When a (11-20)-oriented surface of PdNiF2 [R-3m] (4.3 Å film) is calculated with BLYP (remark: doubtful: it includes the strain energy of another functional's geometry), the specific surface energy is 0.51 J/m^2. When a (11-20)-oriented surface of Cd3Zn2SSe4 [R3m] (8.3 Å film) is calculated with PBEsol, the specific surface energy is 0.34 J/m^2. When the (001) surface of LiRuO3 [Pnma] (7.5 Å film) is calculated with MACE-MPA-0 (machine-learned potential), the specific surface energy is 0.88 J/m^2. We ran HSE06 on the (001) surface of Cs2HfCl4Br2 [C2/m] (12.2 Å film) and found that its specific surface energy is 0.03 J/m^2.